Calculated properties

LC-ωPBE-D3(BJ)/SMD//B3LYP-D4 with no outer waters and a literature proton hydration energy predicts that the aqueous-phase deprotonation step [B(C2O4)(OH)(H2O)] → [B(C2O4)(OH)2]⁻ + H⁺ (ligand, in any protonation state: oxalate) (remark: the same calculation in ωB97M-V/SMD missed its lab check; the method's mean absolute error on like measurements is 4.1 log units) has a pKa (25 °C) of -5.2.
ωB97M-V/SMD//B3LYP-D4 with 12 explicit outer waters predicts that the aqueous equilibrium [Pb(C3H3O4)(H2O)3]⁺ ⇌ [Pb(C3H2O4)(H2O)3] + H⁺ (ligand, in any protonation state: malonate) (remark: this method missed its lab check; the method's mean absolute error on like measurements is 1.6 log units) has a pKa (25 °C) of 0.7 and a standard Gibbs free energy of reaction at 25 °C of 3.9 kJ mol⁻¹.
PBE0-D3(BJ)/SMD//B3LYP-D4 with no outer waters and a literature proton hydration energy predicts that the dissociation step [Ru(C5H7O2)(H2O)4]⁺ = [Ru(C5H7O2)(OH)(H2O)3] + H⁺ (aqueous) (ligand, in any protonation state: acetylacetonate) (remark: the same calculation in ωB97M-V/SMD missed its lab check; the method's mean absolute error on like measurements is 4.1 log units; a structure keeps a stray imaginary mode) has a pKa (25 °C) of 12.9.
PBE0-D3(BJ)/SMD//B3LYP-D4 with no outer waters and a literature proton hydration energy gives the aqueous-phase deprotonation step [Ba(C4H4O6)(H2O)6] → [Ba(C4H4O6)(OH)(H2O)5]⁻ + H⁺ (ligand, in any protonation state: L-tartrate) (remark: the same calculation in ωB97M-V/SMD missed its lab check; the method's mean absolute error on like measurements is 4.1 log units) a pKa (25 °C) of 17.8.